ωB97M-V//ωB97X-D3(BJ) predicts that gaseous MoCl3(NCMe) (name: (acetonitrile)trichloromolybdenum) (remark: not checked against measurements; the ion may have a lower form) has an adiabatic electron affinity (AEA) for forming the rearranged anion of 2.50 eV.

ωB97M-V//ωB97X-D3(BJ) predicts that gaseous Zr(NHMe)(NMe2)3 (name: tris(dimethylamido)(methylamido)zirconium) (remark: not checked against measurements; the ion is at best metastable) has an electron affinity E(optimized neutral) − E(optimized anion) of -0.43 eV and a vertical detachment energy of the anion of 0.36 eV.

CCSD(T)//ωB97X-D3(BJ) gives gaseous Si(tBu)F3 (name: (tert-butyl)trifluorosilane) (remark: the ion is at best metastable; a dipole-bound anion wouldn't show in this basis) an electron affinity E(optimized neutral) − E(optimized anion) of -0.94 eV.

ωB97M-V//ωB97X-D3(BJ) predicts that gaseous YH(tBu) (name: (tert-butyl)hydridoyttrium) (remark: not checked against measurements) has an adiabatic electron affinity (AEA) for forming the rearranged anion of 0.79 eV.

ωB97M-V//ωB97X-D3(BJ) predicts that gaseous Hf(OMe)3(OSiMe3) (name: trimethoxo(trimethylsiloxo)hafnium) (remark: not checked against measurements; the ion is at best metastable) has an electron affinity E(optimized neutral) − E(optimized anion) of -0.64 eV and a vertical detachment energy of the anion of 1.21 eV.

PBE0-D3(BJ)//ωB97X-D3(BJ) gives gaseous Cr(CO)5(NCMe) (name: (acetonitrile)pentacarbonylchromium) (remark: not checked against measurements; the ion may have a lower form) an adiabatic electron affinity (optimised anion fragmented but still loosely held together) of 1.27 eV.

r²SCAN-D4//ωB97X-D3(BJ) predicts that gaseous MgCp(iPr) (name: (cyclopentadienyl)(isopropyl)magnesium) (remark: not checked against measurements; the ion is at best metastable) has an electron affinity E(optimized neutral) − E(optimized anion) of 0.10 eV and a vertical detachment energy of the anion of 0.53 eV.

PBE0-D3(BJ)//ωB97X-D3(BJ) predicts that gaseous Mo(NCMe)2 (name: bis(acetonitrile)molybdenum) (remark: not checked against measurements; the ion may have a lower form) has an electron affinity E(optimized neutral) − E(optimized anion) of 1.18 eV.